Calculated properties

LDA on PBEsol geometries gives randomly placed Si vacancies in Co2Si in Pnma (12.0 per 100 lattice sites, or 36% of the Si sites, begun with parallel moments) (remark: any ferromagnetism of this host is weak, and may not be real; the lattice partly rebuilt itself on relaxing; a cell changed shape, which a film might not allow; not fully relaxed) a mean absolute local magnetic moment of 0.64 μ_B and a max. abs. site magnetic moment of 1.65 μ_B.